Simulation summary

compound & space group & theory & c11 [GPa] & c12 [GPa] & c13 [GPa] & c33 [GPa] & c44 [GPa] \\
\hline
CuInSe2 & R-3m & PET-OMAD-S (machine-learned potential) & 58.56 & 29.48 & 39.98 & 182.7 & 2.02 \\